Compound & Case & Method & Remark & Effective correlation energy U (charge +1) [eV] \\
\hline
silicon on the carbon site near the interface of SiO$_{2}$ with the polar faces of 4H-SiC (model 3) & C-terminated (000$\bar{1}$) 4H-SiC/SiO$_{2}$ interface 2, site 0.5 Å from it on the 4H-SiC side, bonded to 4 Si & HSE06 & one site in one model; includes a wider rearrangement of the stack; not converged with the cell's size; this method missed its lab check & 0.93 \\